Computed values

Task: estimate the HISS result for V_O+2H near the interface of a-SiO$_2$ on a-InGaZnO$_4$ (model 2) (2.3 Å into the amorphous InGaZnO4 from interface 1) (remark: one site in one model; one charge is only metastable; the glass itself may hold the carrier; the same calculation in HSE06 missed its lab check).
Answer: thermodynamic charge-state transition energy (+2/+1) measured from the valence band top of amorphous InGaZnO$_4$ 3.92 eV

Task: estimate the r2SCAN meta-GGA result for an O vacancy near the interface of amorphous Al2O3 on amorphous InGaZnO4 (1.5 Å into the amorphous InGaZnO4 from interface 1, at a site bonded to 1 Ga + 2 In) (remark: one site in one model; one charge is only metastable; the glass itself may hold the carrier; a nearby site is lower; a lower state of another sort isn't counted; the carrier is trapped on other atoms nearby; a lower structure may be missing; the same calculation in HSE06 missed its lab check).
Answer: thermodynamic charge-state transition energy (+2/+1) measured from the valence band top of amorphous InGaZnO$_4$ 1.81 eV and thermodynamic charge-state transition energy (+2/0) measured from the valence band top of amorphous InGaZnO$_4$ 1.73 eV